Calculations on Hf2ZrS (No. 63) with r2SCAN yield a Re(ε) at 633 nm of -1.0 and an imaginary part of the dielectric function at 633 nm of 23.